First-principles data

a-WO3 with 4.1 OH/nm² (W native oxide model), bis(ethylcyclopentadienyl)ruthenium adsorbed on a full inhibitor layer of 3-hexyne (bound by hexyne + H* → C6H11*; 2.7 per nm²), less one molecule per cell,, 1.46 nm² cell; HSE06-D3(BJ)//r2SCAN+rVV10 (remark: not checked against measurements; one patch of a glass that a learned potential made); molecular adsorption energy (negative if bound): -1.03 eV
clean W(110), HfCl4 adsorbed on a full inhibitor layer of acetone (bound by acetone → C3H5O* + ½ H2; 4.7 per nm²), 1.48 nm² cell; r2SCAN+rVV10 (remark: not checked against measurements; the adsorbed precursor has a lower state, perhaps behind a barrier); molecular adsorption energy (negative if bound): -0.47 eV
clean Ru(0001), RuO4 adsorbed on a full inhibitor layer of benzenethiol (bound by PhSH → C6H5S* + ½ H2; 1.9 per nm²), 1.57 nm² cell; optB88-vdW//r2SCAN+rVV10 (remark: not checked against measurements); molecular adsorption energy (negative if bound): -1.99 eV
adsorbate-free amorphous HfO2, tetrakis(dimethylamido)hafnium adsorbed on a full inhibitor layer of aniline (bound by aniline → C6H6N* + H*; 1.7 per nm²), 1.19 nm² cell; optB88-vdW//r2SCAN+rVV10 (remark: not checked against measurements; one patch of a glass that a learned potential made); molecular adsorption energy (negative if bound): -1.85 eV
clean TiC(100) surface, tetrakis(dimethylamido)hafnium adsorbed on a full inhibitor layer of butanethiol (bound by BuSH → C4H9S* + H*; 2.5 per nm²), 1.21 nm² cell; r2SCAN+rVV10 (remark: not checked against measurements); molecular adsorption energy (negative if bound): -0.91 eV
clean Cu(111), AlCl3 adsorbed on a full inhibitor layer of aniline (bound by aniline → C6H6N* + ½ H2; 5.4 per nm²), less one molecule per cell,, 1.48 nm² cell; rev-vdW-DF2//r2SCAN+rVV10 (remark: not checked against measurements; it binds more strongly between the inhibitors); molecular adsorption energy (negative if bound): -0.85 eV
clean TiN(100) surface, MoO2Cl2 adsorbed on a full inhibitor layer of methanethiol (bound by MeSH → CH3S* + ½ H2; 6.2 per nm²), 1.78 nm² cell; r2SCAN+rVV10 (remark: not checked against measurements; it binds more strongly between the inhibitors; its electronic state is in doubt); molecular adsorption energy (negative if bound): -0.57 eV
a-SiO2 (4.1 OH/nm²), triisobutylaluminium adsorbed on a full inhibitor layer of (dimethylamino)trimethylsilane (bound by SiMe3(NMe2) + H* → SiC3H9* + C2H7N; 2.8 per nm²), 1.45 nm² cell; rev-vdW-DF2//r2SCAN+rVV10 (remark: not checked against measurements; one patch of a glass that a learned potential made; the slab has a lower form); molecular adsorption energy (negative if bound): -0.66 eV
disordered RuO2 layer on Ru(0001), with 3.8 OH per nm² (a model of ruthenium's native oxide), carrying the product of O-H* + Mo(NMe2)4 → O-Mo(NMe2)3* + HNMe2, H2 adsorbed, 1.57 nm² cell; RPBE//r2SCAN+rVV10 (remark: not checked against measurements; its electronic state is in doubt; one patch of a glass that a learned potential made; the precursor's own reaction is doubtful); molecular adsorption energy (negative if bound): -0.03 eV
amorphous MoO3 with 4.1 OH per nm² (a model of molybdenum's native oxide), carrying the product of Mo(MeCp)(CO)2(NO) → Mo(MeCp)(CO)(NO)* + CO, H2 adsorbed, 1.46 nm² cell; r2SCAN+rVV10 (remark: not checked against measurements; one patch of a glass that a learned potential made; the precursor's own reaction is doubtful); molecular adsorption energy (negative if bound): -0.10 eV
Si(100)-(2×1), with one H on each dimer atom, carrying the product of Si-H* + RuCp2 → Si-Ru(C5H5)* + CpH, H2 adsorbed, 1.18 nm² cell; rev-vdW-DF2//r2SCAN+rVV10 (remark: not checked against measurements); molecular adsorption energy (negative if bound): -0.04 eV
amorphous Al2O3 with 7.2 OH per nm², diethylzinc adsorbed on a full inhibitor layer of aniline (bound by aniline + OH* → C6H6N* + H2O; 4.5 per nm²), 1.11 nm² cell; HSE06-D3(BJ)//r2SCAN+rVV10 (remark: not checked against measurements; one patch of a glass that a learned potential made; the slab has a lower form); molecular adsorption energy (negative if bound): -0.50 eV
(0001) surface of wurtzite CoO bearing 5.7 bridging OH groups per square nanometre, representing cobalt native oxide, HfI4 adsorbed, 1.40 nm² cell; r2SCAN+rVV10 (remark: not checked against measurements; includes a rearrangement of the surface); molecular adsorption energy (negative if bound): -4.08 eV
amorphous Si3N4, surface groups: 4.3 NH2/nm² + 4.3 NH/nm², bis(ethylcyclopentadienyl)ruthenium adsorbed on a full inhibitor layer of 1,2-ethanedithiol (bound by ethanedithiol + NH2* → C2H5S2* + NH3; 3.4 per nm²), less one molecule per cell,, 1.16 nm² cell; r2SCAN+rVV10 (remark: not checked against measurements; one patch of a glass that a learned potential made; the reference layer relaxed to a lower form; the slab has a lower form); molecular adsorption energy (negative if bound): -0.83 eV
clean Ta(110), HfCl4 adsorbed on a full inhibitor layer of aniline (bound by aniline → C6H6N* + ½ H2; 2.4 per nm²), 1.23 nm² cell; optB88-vdW//r2SCAN+rVV10 (remark: not checked against measurements); molecular adsorption energy (negative if bound): -0.91 eV
a-InGaZnO4 (6.9 OH/nm²), tetrakis(tert-butoxo)hafnium adsorbed, 2.33 nm² cell; rev-vdW-DF2//r2SCAN+rVV10 (remark: not checked against measurements; includes a rearrangement of the surface; one patch of a glass that a learned potential made; the adsorbed molecule has a nearly broken bond; the slab has a lower form); molecular adsorption energy (negative if bound): -2.28 eV
clean Pt(111), H2 adsorbed on a full inhibitor layer of trimethoxy(propyl)silane (bound by Si(nPr)(OMe)3 → SiC6H15O3* + ½ H2; 1.8 per nm²), 1.67 nm² cell; RPBE//r2SCAN+rVV10 (remark: r2SCAN+rVV10 missed its lab check on layers' densities and losses); molecular adsorption energy (negative if bound): 0.42 eV